O-site F dopant in amorphous InGaZnO (In/Ga/Zn = 1/4/1), in place of an O atom that had three Ga neighbors at 1.88, 1.89 and 2.00 Å, Fermi level at the bottom of the conduction band, with 1/2 F2 and 1/2 O2 as references
functional: DD-PBE0
remark: a learned potential made the glass; not checked against measurements; one site in one model; may include the glass's own relaxation; includes a lasting rearrangement of the glass
formation energy (charge +1): 0.14 eV

a free-standing (001) film of 6 cation layers cut from non-polar orthorhombic (Pbcn) Hf0.5Zr0.5O2, indexed on a 5.0 × 5.7 × 5.2 Å cell, Hf and Zr in alternate planes, bare
functional: one-shot HSE06 on r2SCAN+rVV10 orbitals and geometries
remark: this method missed its lab check; the k-mesh can miss a band edge
ionisation energy (from the bulk band edge, mean of both faces): 8.25 eV